DFT results

When a surface Ge atom (bonded to 3 Ge, and to Cl of the adsorbate; 0.5 Å below the adsorbate-free surface's top heavy atom; one of 2 alike) beside reacted Cl2 (split into 2 × Cl (on Ge)) on bare Ge(100), with buckled dimers (p(2×2)) (coverage 0.78 per nm²) is calculated with r2SCAN ΔSCF on r2SCAN+rVV10 geometries (remark: a 3p hole stands in for the 3d one; other products may be lower), the Ge 3d5/2 core-electron binding energy (CEBE) from the adsorbate-free substrate's vacuum level on a scale anchored to one measured line is 34.24 eV, the Ge 3d5/2 relative binding energy (substrate line set to zero) is 0.44 eV, the Ge 3d5/2 XPS shift due to initial-state effects, measured from the substrate's own peak is 0.26 eV and the final-state relaxation term in BE(Ge 3d5/2) − BE(substrate Ge 3d5/2) is 0.18 eV.
When a surface Ge atom (bonded to H and 2 Ge, and to In of the adsorbate; 1.3 Å below the adsorbate-free surface's top heavy atom) beside reacted InMe3 (split into C2H6In (on Ge and O) and CH3 (on Si)) on Si0.5Ge0.5(100), with OH on each dimer's Si and H on its Ge, on alternate sides of the row (coverage 0.82 per nm²) is calculated with PBEsol ΔSCF on r2SCAN+rVV10 geometries (remark: its lab check passed, but had no case like this; one random arrangement of the alloy; a 3p hole stands in for the 3d one; other products may be lower), the Ge 3d5/2 core-electron binding energy (CEBE) from the adsorbate-free substrate's vacuum level on a scale anchored to one measured line is 33.39 eV and the Ge 3d5/2 relative binding energy (substrate line set to zero) is 0.02 eV.